Simulation summary

| Compound | Space group | Case | Functional | Shortest distance from Ag to the nearest Ag [Å] | Shortest distance from Ag to the nearest Ti [Å] | Shortest distance from Ag to the nearest Si [Å] | Shortest distance from Ti to the nearest Ti [Å] | Shortest distance from Ti to the nearest Si [Å] | Shortest distance from Si to the nearest Si [Å] |
|---|---|---|---|---|---|---|---|---|---|
| TiSi2 | No. 70 | silver atoms randomly occupying titanium lattice sites, c = 6.2/100 per lattice site, or 19% relative to Ti sites only | PBEsol | 3.00 | 3.02 | 2.50 | 3.12 | 2.45 | 2.40 |